First-principles data

one Al adatom on strained Pt(111) (εxx = εyy = +3%); RPBE (remark: not checked against measurements); hopping diffusion barrier in the easiest direction: 0.250 eV; barrier for exchange with a surface atom: 0.345 eV
rutile (titanium(IV) oxide), vanadium replacing Ti, overall spin moment 1 μB when the defect charge is 0, 2 μB when it is -1; r2SCAN meta-GGA (remark: depends on the cell's size; this method missed its lab check); transition level above valence band (0/-1): 1.74 eV; transition level below conduction band (0/-1): 0.48 eV
rutile germanium oxide, Tc_Ge center, overall spin moment 1 μB when the defect charge is +2, 2 μB when it is +1; DD-r²SCAN; transition level above valence band (+2/+1): 0.87 eV; transition level below conduction band (+2/+1): 4.13 eV
polar o-ZrO2 co-doped on the cation sublattice with Mg (6.25%) and Mo (6.25%), zero stress, single Zr28Mg2Mo2O64 SQS cell, homogeneous polarization switching with polar and spacer layers interchanged; HSE06 on r²SCAN+rVV10 geometries (remark: not checked against measurements; the band's highest image may be no saddle; may be too low, as this method's own top may lie elsewhere; another path to the same state is lower); switching barrier: 13.5 meV per formula unit
the reaction AlI3* → AlI2* + I* on Al/Sc-terminated Al3Sc(111) precovered with 2.5 (MeCp) per nm², 2.03 nm² cell; RPBE//rev-vdW-DF2 (remark: the surface itself rearranges; may include a further rebuilding of the surface; the clean surface's cell may differ in width); energy of the transition state less that on the clean surface, both relative to the gas: 1.62 eV
HF* → F* + H* on F-precovered Ru(0001) (11.8 F atoms/nm²), supercell area of 1.02 nm²; rev-vdW-DF2; F-H distance in the transition state (breaking bond): 1.44 Å; magnitude of the transition state's imaginary frequency (rigid slab): 740 cm-1; net Bader charge on the adsorbate in the transition state: -0.32 e; zero-point correction to the forward barrier: -0.13 eV
bixbyite In2O3 (space group Ia-3), Mg on In's site next to Mo on In's site, charge +1, spin 1/2, on the In site with 6 O at a mean 2.18 Å and the In site with 6 O at a mean 2.19 Å, about C1 symmetry, nucleus: In with 6 O at 2.10 to 2.39 Å, 3.39 Å from the atom with the most spin; DD-PBE0 on HSE06 geometries (remark: rough, as it's sensitive to the k-mesh; the isotropic part lacks core polarization); isotropic ¹¹⁵In hyperfine coupling a: 58.4 MHz; axial ¹¹⁵In hyperfine coupling b (A∥ = a + 2b): 0.89 MHz
rutile TiO2 with 2 Y_Ti and 1 V_O per 8-f.u. cell, fully strained (110) epilayer on IrO2, lowest-energy configuration sampled, SG P1, axes as in ideal rutile, a ≤ b; DFT-LDA (remark: not checked against measurements; the rutile cell may be better seen as another phase, as it has trigonal-prismatic sites; the rutile cell is partly reconstructed; for one orientation of the dopants; the film keeps a shear from its dopants' order); lattice constant a: 4.334 Å; lattice constant b: 4.823 Å; lattice constant c: 3.145 Å
HfZrO4 (space group Pc), La on Zr's site next to N on O's site, polar orthorhombic phase, Hf and Zr in alternate (001) planes, charge +1, spin 1/2, on the O site with 2 Hf and 2 Zr at a mean 2.19 Å, about C1 symmetry, nucleus: Hf with 7 O at 1.99 to 2.45 Å and 1 N at 2.14 Å, 2.14 Å from the atom with the most spin; r²SCAN on HSE06 geometries; net spin on the atom (in its Voronoi cell): -0.006 electrons
gas-phase ligand exchange between TaBr5 and SiH2I2 to form TaBr4I and SiH2BrI; transition-state theory with Eckart tunneling on ωB97M-V//ωB97X-D3(BJ) (remark: not checked against measurements); log10 of the rate constant in cm³ molecule⁻¹ s⁻¹ (100 °C, high-pressure limit): -25.2; log10 of the rate constant in cm³ molecule⁻¹ s⁻¹ (200 °C, high-pressure limit): -23.3; log10 of the rate constant in cm³ molecule⁻¹ s⁻¹ (300 °C, high-pressure limit): -22.0; log10 of the rate constant in cm³ molecule⁻¹ s⁻¹ (400 °C, high-pressure limit): -21.0
gas-phase reaction between W(CH3)6 and OH yielding W(CH2)(CH3)5 and H2O by abstraction; PW6B95-D3(BJ)//ωB97X-D3(BJ) (remark: the same calculation in ωB97M-V missed its lab check on transition metals' reaction enthalpies; a species has a lower, rearranged form); reaction enthalpy at 298 K: -85.9 kJ/mol
molybdenum (Mo) (space group #229), ordered alloy with Ni substituting for 1 of 16 Mo atoms, charge-neutral Mo15Ni cell with Pm-3m symmetry, uniaxial tensile loading along [100], all other stress components relaxed to zero; RPBE; true tensile stress (at 1% tensile strain): 3.04 GPa; true tensile stress (at 2.5% tensile strain): 7.24 GPa; true tensile stress (at 5% tensile strain): 13.3 GPa; true tensile stress (at 7.5% tensile strain): 17.9 GPa; true tensile stress (at 10% tensile strain): 21.0 GPa; true tensile stress (at 11.2% tensile strain): 21.7 GPa
reaction CpH* → (Cp)* + H* on Al/Cu-terminated θ-CuAl2(101); rev-vdW-DF2; C-H distance in the transition state (breaking bond): 1.49 Å; magnitude of the transition state's imaginary frequency (rigid slab): 697 cm-1; net Bader charge on the adsorbate in the transition state: -0.42 e; zero-point correction to the forward barrier: -0.18 eV
In-Ga-Zn oxide (amorphous, 2:1:3 metal atomic ratio), 13 O atoms (those within 4 Å of the defect) at interstitial H (charge -1; as H on metal; nearest metals Zn at 1.7 Å, Ga at 1.8 Å, In at 2.6 Å, Ga at 3.0 Å and Zn at 3.0 Å); r2SCAN meta-GGA (remark: not checked against measurements; a learned potential made the glass; usually not the lowest form at this charge; without the cell's charged background, about 0.2 eV higher per unit of positive charge); mean initial-state O 1s binding-energy shift (relative to the same atoms without the defect): -0.12 eV
clean Rh(111), recoil ejection of Rh from the surface, single trajectory, 7.48 eV recoil of the topmost Rh atom along the outward surface normal, 9 Rh–Rh bonds to the substrate, cell area 0.75 nm², T = 0 K; r²SCAN molecular dynamics; rise of the Rh (at 145.73 fs): 3.55 Å; rise of the Rh (at 187.73 fs): 4.03 Å; rise of the Rh (at 241.73 fs): 4.54 Å
MoF5 adsorbed on Si-terminated tetragonal MoSi2(112) precovered with 14.5 F per nm², 1.24 nm² cell; optB88-vdW//rev-vdW-DF2 (remark: the same calculation in rev-vdW-DF2 missed its lab check on clean surfaces; the surface itself rearranges; the layer rearranges into a lower form than its reference; an adsorbed state may be short-lived; it may split as it lands; the layer has a lower arrangement that the search missed; may include a further rebuilding of the surface); adsorption energy (negative if bound): -0.94 eV
aminated monoclinic HfO2(001), with 3.8 bridging NH2 and 3.8 bridging OH per nm², then modified (added HF: 0.9 per nm²), recoil ejection of Hf(NH3) from the surface, 19.27 eV recoil of Hf(NH3) as a whole along the outward surface normal, with 5 Hf-O and 1 Hf-F bonds to the surface and Hf 2.72 Å below the highest atom, 1.06 nm² cell, 0 K, single trajectory; r²SCAN molecular dynamics (remark: may be off, as the trajectory didn't conserve energy well); gain in potential energy (at 11.8 fs): 1.62 eV; gain in potential energy (at 25.3 fs): 3.66 eV; gain in potential energy (at 38.8 fs): 5.63 eV; gain in potential energy (at 55.3 fs): 7.78 eV; gain in potential energy (at 74.8 fs): 9.73 eV; gain in potential energy (at 98.8 fs): 10.93 eV
wurtzite aluminium nitride, Sc_Al-Ti_Al associate, charge -1, spin 1, about Cs symmetry, nucleus: Ti with 4 N at 2.03 to 2.22 Å, part of the defect and with the most spin; HSE06 hybrid DFT; net spin on the atom (in its Voronoi cell): 1.427 electrons; net s spin on the atom (in its PAW sphere): 0.013 electrons; net p spin on the atom (in its PAW sphere): 0.013 electrons; net d spin on the atom (in its PAW sphere): 1.286 electrons
amorphous SiO2 with 4.1 F per nm², etch step (*O)SiF3 + F(g) → *O• + SiF4(g) (F• breaking the last Si-O back bond, from the Si side; once the site has reacted with 1 HF), at a site where one Si atom starts bonded to F at 1.56, F at 1.56, F at 1.57, O at 1.60 Å, 1.45 nm² cell; HSE06-D3(BJ)//r²SCAN+rVV10 (remark: not checked against measurements; one patch of a glass that a learned potential made; one site of one small amorphous model; the surface is metastable, as it has a lower form); adsorption energy before reaction (negative if bound): -0.05 eV; reaction energy (from the separated reactants to the separated products): -0.54 eV; reaction energy (from the separated reactants to the adsorbed products, before desorption): -0.80 eV; desorption energy of the gaseous product: 0.25 eV
Ge–O bond cleavage of the Ge(GeH3)3–OGeH3 cluster (native GeOx model) by H3PO4 in water, associative pathway, 3 additional explicit waters, etchant concentration 1 mol/L; ωB97M-V/SMD//B3LYP-D4 (remark: this method missed its lab check; the change with temperature is unreliable); Gibbs energy barrier at 80 °C (largest rise from the reactants or any minimum reached first): 63.0 kJ/mol; log10 of the Eyring rate per bond in s⁻¹ (80 °C, 1 mol/L of etchant): 3.5; Gibbs energy barrier at 160 °C (largest rise from the reactants or any minimum reached first): 78.7 kJ/mol; log10 of the Eyring rate per bond in s⁻¹ (160 °C, 1 mol/L of etchant): 3.5
ligand-transfer intermediate in the gas-phase reaction RuCl4 + AlI3 → RuCl3I + AlClI2, in the singlet state, with the new bonds and those yet to be cleaved; r²SCAN-D4//ωB97X-D3(BJ) (remark: not checked against measurements; a ground state's spin is unsure; spin-contaminated); enthalpy at 298 K relative to the separated reactants: -94.9 kJ/mol
fluorine interstitial in the subsurface region of NiAl(100) (Al-terminated), energetically most favourable site 2.15–4.3 Å into the slab, at 1.5 F atoms per square nanometre; RPBE on rescaled rev-vdW-DF2 geometries (remark: the same calculation in rev-vdW-DF2 missed its lab check on pure metals); energy relative to F on the surface: 5.04 eV
reaction Hf(NH2)Cp2Cl2* → HfCp2Cl2* + NH2* on Hf/N-terminated HfN(100); RPBE//rev-vdW-DF2 (remark: an adsorbate's ring lies on the surface, and has nearly left its metal); activation barrier from the adsorbed reactant: 0.77 eV
free-standing ZrO2 slab (parent phase: monoclinic P21/c, orientation: (-111), cation layers: 5), each face losing 4 O per 44 Å² and gaining 2 F for every O lost; r²SCAN+rVV10 (remark: not checked against measurements); change in ionisation energy from the bare film (from the bulk band edge, mean of both faces): 2.36 eV